First-principles data

## LiGdCuI5 in I-4
r²SCAN results
total magnetic moment per atom: 0.0 Bohr magnetons per atom

## Co3O5 in P-1
PBE+U results
total magnetic moment per atom: 0.0 Bohr magnetons per atom

## CaThF6 in Cmmm
GGA-PBEsol results
total magnetic moment per atom: 0.0 Bohr magnetons per atom

## Ti6PtGe in Pm-3
GGA-PBEsol results
total magnetic moment per atom: 0.0 Bohr magnetons per atom

## Lu2Si2O7 in C2/m
r²SCAN results
total magnetic moment per atom: 0.0 Bohr magnetons per atom

## Be3GaAsTe3 in R3m
r²SCAN results
total magnetic moment per atom: 0.0 Bohr magnetons per atom

## Mn2SiO4 in I-42m
r2SCAN+U results
total magnetic moment per atom: 0.0 Bohr magnetons per atom

## RaZrS3 in Pm-3m
r2SCAN+rVV10 results
total magnetic moment per atom: 0.0 Bohr magnetons per atom

## CaScRh3Si in R-3m
r²SCAN results
total magnetic moment per atom: 0.0 Bohr magnetons per atom

## LiV2H4 in C2/m
r²SCAN results
total magnetic moment per atom: 0.0 Bohr magnetons per atom

## GdNi3IrB in Cmmm
r²SCAN results
total magnetic moment per atom: 1.1 Bohr magnetons per atom

## CuMnOF2 in C2/m
r2SCAN+rVV10 results
total magnetic moment per atom: 0.0 Bohr magnetons per atom

## Na3AlF6 in P21/c
GGA-PBE results
total magnetic moment per atom: 0.0 Bohr magnetons per atom

## CsInSnCl6 in P21/c
HSEsol results
total magnetic moment per atom: 0.0 Bohr magnetons per atom

## sodium manganese(II) phosphate (NaMnPO4) in R-3
r2SCAN+U results
total magnetic moment per atom: 0.0 Bohr magnetons per atom

## K3Mn4Co4As7 in P4/mmm
r²SCAN results
total magnetic moment per atom: 0.1 Bohr magnetons per atom